- outward diffusion of O at the Si-terminated MnP-type RhSi(011) surface, axes b < a < c, the most weakly bound atom of an adsorbed layer of 5.1 O atoms/nm² (4 per cell), with the others left on the surface, from its most stable site up to 2.15 Å deep to that on the surface: r²SCAN+rVV10 on rescaled rev-vdW-DF2 geometries (remark: not checked against measurements; the saddle leads to a state with a displaced host atom) overall energy barrier without zero-point correction 0.74 eV